Computed values

Formula; Space group; Method; Product of resistivity and electron mean free path along the c direction [10⁻¹⁶ Ω m²]
Au2In2SnSb; P-4m2; r²SCAN; 13.34